Computed values

| Formula | System | Theory | Remark | Ni 2p3/2 binding energy shift relative to the substrate peak [eV] |
|---|---|---|---|---|
| clean (010) face of orthorhombic NiSi (Pnma, shortest axis b) | surface Ni atom (bonded to H and 5 Si, and to Si of the adsorbate; 0.1 Å above the adsorbate-free surface's top heavy atom) beside intact adsorbed SiH2(NHtBu)2, coverage 0.44 per nm² | PBEsol ΔSCF on r2SCAN+rVV10 geometries | its lab check passed, but had no case like this; the thin slab distorts; the surface is metastable, as it has a lower form | -0.24 |